First-principles data

Compound, System, Theory, Remark, d_min(Si–N) [Å], Longest Si-N bond distance [Å], Silicon–nitrogen bond distance to the adsorbate [Å]
bare β-Si3N4(0001), "surface Si atom (bonded to 3 N, and to N of the adsorbate; 0.2 Å below the adsorbate-free surface's top heavy atom; one of 2 alike) beside reacted SiH2(NHtBu)2 (split into C8H19N2Si (on N and Si), H (on Si) and 2 × H (on N)), coverage 0.67 per nm²", r2SCAN+rVV10, "the surface is metastable, as it has a lower form; other products may be lower", 1.74, 1.78, 1.71